orthorhombic Li2PtS2 [#36] by rev-vdW-DF2 => mean atomic volume 16 Å3/atom
tetragonal Ta4FeSi [#124], (201)-oriented surface by r²SCAN => E_vac − EF 4.1 eV